Computed values

trimethylsilylated α-cristobalite SiO2(101) (2.4 OSiMe3/nm², 2.4 OH/nm²), C atom (in a molecule with no bond to the surface; bonded to H, O and C) of intact adsorbed benzaldehyde, adsorbate coverage of 0.61 per nm² by HSE06 ΔSCF on r2SCAN+rVV10 geometries (remark: its lab check passed, but had no case like this; one of several forms of this termination; at best metastable, as a reacted form is lower; less sure, as electrons probably drifted into a level that the hole pulls down) → C 1s core-level binding energy (CLBE, from the surface's pre-adsorption vacuum level, aligned to one measured peak) 292.61 eV